First-principles data

Within ωB97X-D3(BJ), gaseous Sn(OH)3⁻ (singlet, anion of: trihydroxotin) is found to have an energy of zero-point vibrations of 1.047 eV, a harmonic wavenumber of the lowest-frequency vibration of 143 1/cm and a maximum harmonic wavenumber ν̃_max of 3857 1/cm.
Substitutional Ag in C (space group Fd-3m, cubic) (neutral charge state, spin moment 3 μB, defect density 1×10²⁰ cm⁻³) was studied in PBEsol (partly with r2SCAN force constants) + T-matrix and Boltzmann transport (remark: the same calculation in r2SCAN missed its lab check; leaves out scattering by the defect's spin or reorientation; from a small supercell, whose images affect the defect strongly), where its phonon thermal conductivity kph at 300 K for a Casimir length of 20 nm equals 64.2 W/(m K), its phonon thermal conductivity kph at 300 K for a Casimir length of 100 nm equals 175 W/(m K) and its phonon thermal conductivity kph at 300 K for a Casimir length of 1000 nm equals 333 W/(m K).
Au2PbP2 (space group Cmcm, orthorhombic) (r²SCAN meta-GGA geometry, axes labelled b, c, a from longest to shortest) was studied in r2SCAN + spin-orbit coupling, where its ρ₀λ product along a (constant mean free path approximation) equals 14.9 ×10⁻¹⁶ Ω m², its ρλ along the b axis at constant λ equals 22.2 ×10⁻¹⁶ Ω m², its ρ₀λ product along c (constant mean free path approximation) equals 20.5 ×10⁻¹⁶ Ω m² and its resistivity times electron mean free path (same λ for all states, from the directional mean of the conductivity) equals 18.7 ×10⁻¹⁶ Ω m².
Within rev-vdW-DF2//r2SCAN+rVV10, HfCl4 adsorbed on a full inhibitor layer of HCOOH (bound by HCOOH → CHO2* + ½ H2; 7.4 per nm²), less one molecule per cell, on clean tungsten (110) surface (slab cell with a surface area of 1.48 nm²) (remark: not checked against measurements) is found to have an energy of molecular adsorption, with negative values meaning bound of -1.55 eV.
the fcc Ir(111)/Ir(111) interface with 6.9 × 10¹⁴ C atoms/cm² between the two sides (from bottom to top, no twist between close-packed directions, aligned leads) was studied in r2SCAN + Landauer transport (remark: this method missed its lab check on sharp joins of pure metals; an idealized interface), where its RA equals 0.619 fΩ m², its average reflection probability R equals 54.0 % and its Landauer conductance per unit area equals 0.8720 ×10¹⁵ S/m².
Within r2SCAN+rVV10, α-cristobalite SiO2(101) bearing 4.9 single silanols per nm², after substitution of 4.9 OH per nm² by Cl (A = 1.63 nm² per surface cell) is found to have a Q_Bader (mean, before modification) of surface Si that ends up bonded to 1 added Cl of 3.35 e, a mean net atomic charge (Bader) after modification, surface Si with 1 added Cl neighbors of 3.30 e, an average initial length of the Si–O back bonds left unbroken by the modification, for surface Si atoms that bond to 1 added Cl of 1.618 Å and a mean interatomic distance along intact Si–O back bonds in the modified surface, for surface Si binding 1 added Cl of 1.613 Å.
Substitutional Re on the Zn site in ZnTe (chemical potentials referenced to the elemental phases) was studied in rev-vdW-DF2 with HSE06 band edges (remark: not checked against measurements), where its formation energy for EF in the middle of the band gap equals 4.63 eV and its lowest-formation-energy charge state at midgap equals 1 e.
Within RPBE, Si3N4 (space group P6_3/m, hexagonal) (β-Si3N4 structure, uniaxial tensile stress along [0001]) is found to have a tensile Cauchy stress σ at a strain of 15% of 45.1 GPa, a tensile Cauchy stress σ at a strain of 17.5% of 48.1 GPa, a tensile Cauchy stress σ at a strain of 20% of 50.0 GPa, a tensile Cauchy stress σ at a strain of 22.5% of 50.7 GPa and a tensile Cauchy stress σ at a strain of 25% of 50.4 GPa.
Within rev-vdW-DF2, CH2NCH2* → CH2N* + CH2* on Hf/N-terminated HfN(100) (remark: the program warned about an electronic state) is found to have a nitrogen-carbon distance in the activated complex (bond being broken) of 2.11 Å, a rigid-slab imaginary frequency at the first-order saddle point, given as a positive number of 326 1/cm, a net adsorbate charge at the transition state from Bader analysis of -1.59 e and a ZPE correction to Ea,fwd of -0.13 eV.
Si–C bond cleavage in SiF3-CH(SiH3)2 (SiC or SiCO cluster model) via acid hydrolysis with H3O⁺ in water (3 extra explicit H2O, [etchant] = 1 M, associative pathway) was studied in PBE0-D3(BJ)/SMD//B3LYP-D4 (remark: this method missed its lab check; the change with temperature is unreliable; probably too high, as the hydronium must stay beside the bond), where its log10 k (Eyring, per bond, k in s⁻¹, 80 °C, 1 M etchant) equals -16.6 and its log10 k (Eyring, per bond, k in s⁻¹, 160 °C, 1 M etchant) equals -13.3.
Within hybrid DFT (HSE06), O_i near the a-Al2O3/a-InGaZnO4 interface (host a-InGaZnO4, depth from interface 1: 1.5 Å, bonded neighbors: 1 O at q = +2, 1 Al and 1 Ga at q = -2) (remark: one site in one model; includes a wider rearrangement of the stack; the defect moves or rebonds away from this site; not converged with the cell's size; its depth differs with its charge; this method missed its lab check; includes rebonding) is found to have a ΔQ = (Σ mi ΔR_i²)^½ between charge states +1 and -2 of 36.7 amu^½ Å.
Within hybrid DFT (HSE06), substitutional Ni on the B site in zinc-blende BP (space group F-43m, cubic) is found to have a d_min(Ni–P), q = -2 of 2.07 Å and a Ni off-site displacement, q = -2 of 0.10 Å.
the transformation of CH3C(O)OOH plus GeH(SiH3)3 into CH3COOH plus Ge(OH)(SiH3)3 under aqueous conditions (undissociated solutes at 1 mol L⁻¹ in pure water, no explicit solvent molecules) was studied in PBE0-D3(BJ)/SMD//B3LYP-D4 (remark: checked against only a few measurements), where its ΔG_rxn at 25 °C equals -336.9 kJ/mol.
The etch step (*Si)SiH(OH)2 → *SiH + Si(OH)2(g) (Si(OH)2 leaving) on Si(111) capped by a monolayer of H, one on each topmost Si (A = 1.15 nm² per surface cell) was studied in transition-state theory on HSE06-D3(BJ)//r2SCAN+rVV10 (remark: r2SCAN+rVV10 missed its lab check on barriers), where its log10 of the first-order rate constant k (s⁻¹) for crossing the barrier at 25 °C equals -22.8, its log10 of the first-order rate constant k (s⁻¹) for crossing the barrier at 250 °C equals -7.5 and its log10 of the first-order rate constant k (s⁻¹) for crossing the barrier at 600 °C equals 0.7.
An In atom (neighbours O at 2.06, 2.07, 2.23 and 2.26 Å; nearest metal In at 2.89 Å; 2.14 Å from the defect) with the most spin in its sphere at an O vacancy (charge +1; the missing O was bonded to 3 In; nearest metals In at 2.1 Å, In at 2.1 Å, In at 2.5 Å, Zn at 2.9 Å and In at 3.3 Å) in amorphous In-Ga-Zn oxide (In:Ga:Zn = 4:2:3) was studied in HSE06 on r2SCAN geometries (remark: not checked against measurements; a learned potential made the glass; it may ionize in a larger cell; this method's Ga and In couplings were 30 to 70% too small in two measured radicals; the isotropic part lacks core polarization; this form is never the stable one in HSE06), where its A_iso(¹¹⁵In) equals 2040 MHz, its ¹¹⁵In hyperfine interaction along the principal axis of weakest coupling equals 1999 MHz, its middle eigenvalue of the In-115 hyperfine matrix (ordered by magnitude) equals 2004 MHz and its largest-magnitude principal value of the ¹¹⁵In hyperfine tensor equals 2119 MHz.
As substituting for Si at the coincidence interface of tetragonal WSi2(110) with Ta-terminated WC-type TaN(0001) (one solute atom per 0.71 nm², with TaN strained 3.1% and 2.3% to fit a 4:9 surface-cell match at 0.2° rotation) was studied in RPBE (remark: the same calculation in r2SCAN missed its lab check; an idealized interface, with no sites tried inside the TaN; the conductor would break within itself first), where its Rice-Wang embrittlement energy per solute atom, signed negative for embrittlers and positive for cohesion enhancers, solute ending up on the TaN fracture surface equals -2.34 eV.